Si5C [Imm2, no. 44], pressurized to 4.5 GPa by LDA → calculated band gap 0.00 eV
Ca4Zn3CdSi4 [Imm2] by GGA-PBEsol → calculated band gap 0.00 eV
Sn2O3 [C2/m, no. 12] by evGW0@r2SCAN → calculated band gap 2.58 eV
HgGeO3 [R-3c] by HSE → calculated band gap 1.61 eV
TaHf3C4 [Pm-3m, no. 221] by r2SCAN-L → calculated band gap 0.00 eV
NiSnF6 [R-3], at 10 GPa by HSEsol → calculated band gap 5.28 eV
ZrTi2Ni3Si3 [P3m1], +3% biaxial strain in the (0001) plane, other dimensions held by LC-ωPBE → calculated band gap 4.63 eV
Rb2SrPb2Se4 [C2/m, no. 12] by r²SCAN → calculated band gap 1.38 eV
GaAlPSb [P3m1, no. 156] by HISS+SOC → calculated band gap 0.94 eV
CsRb3Sb2F10 [Amm2, no. 38] by TPSSh → calculated band gap 5.79 eV
bronze-phase TiO2, +1.5% axial strain in the [001] direction by HSE → calculated band gap 4.34 eV [lab value: TiO2 (TiO2 (B), C2/m): band gap 3.0 eV (n-type)]
FrCsAt2 [P4/mmm, no. 123] by optB88-vdW → calculated band gap 2.74 eV
GeZr2S3Se3 [P3m1], +0.75% biaxial strain in the (10-10) plane by HISS → calculated band gap 0.80 eV
Ca3Sn2PbTe6 [C2/m, no. 12], +1% equibiaxial strain in (001), other strain components zero by HSE → calculated band gap 0.80 eV
KAlS2 [C2/c, no. 15] by HSE → calculated band gap 4.52 eV
Pb3ZnS4 [P4/mmm, no. 123] by HSE → calculated band gap 0.78 eV
ZrTi2C [C2/m, no. 12] by HSE → calculated band gap 0.00 eV
HfZr2Ir6Pt3 [C2/m] by rev-vdW-DF2 → calculated band gap 0.00 eV
NaAgTe [F-43m, no. 216] by HSE → calculated band gap 1.42 eV
CsRb2InBr3Cl [Pm, no. 6], (001)-plane biaxial strain: -0.8% by HSE → calculated band gap 4.13 eV
delafossite CuAlO2 [R-3m, no. 166] by r2SCAN-L → calculated band gap 2.06 eV
CaHe2SnF6 [Fm-3m, no. 225] by HSE → calculated band gap 8.46 eV
TiCuGaAl [Pmmm, no. 47] by r²SCAN → calculated band gap 0.00 eV
CdZn2S3 [P3m1, no. 156], (11-20)-plane biaxial strain: +2.4% by GGA-PBEsol → calculated band gap 1.16 eV
BaCa2As2 [P-3m1] by HSE → calculated band gap 2.06 eV
zircon-type BiVO4 by DD-RSH-CAM → calculated band gap 4.57 eV
LaTeCl [P4/nmm, no. 129] by QSGW → calculated band gap 1.67 eV
YBr3 [R-3, no. 148] by rVV10 → calculated band gap 3.53 eV
GeSnS3Te [P3m1, no. 156], (0001)-plane biaxial strain: -0.5% by TM → calculated band gap 0.00 eV
ZnCdAt4 [P2221, no. 17], [010], [001] shear strain component = +5.4% by HSE → calculated band gap 2.60 eV
Sb2N4Se3S [Cm] by HSE06+D3(BJ) → calculated band gap 0.00 eV
BaRhAu2 [R-3m] by HSE03+SOC → calculated band gap 0.00 eV